{"formula": "the aqueous cleavage of the Si-O bond of Si(OH)2-O in the ring Si(OH)2O(Si(OH)2O) (a cluster model of strained SiO2) by HF with H3O⁺", "case": "3 further explicit waters, etchant at 1 mol/L, its parts already together, associative path", "xc": "ωB97M-V/SMD//B3LYP-D4", "remark": "this method missed its lab check; a structure keeps a stray imaginary mode", "electronic energy at the second saddle point (breaking Si···O bond, 3 transfers of H) with the separated reactants taken as zero [kJ mol⁻¹]": -57.3}